Li₂C₂O₄·8H₂O (P1̄, triclinic)
functional: hybrid DFT (HSE06)
computed bandgap energy: 5.27 eV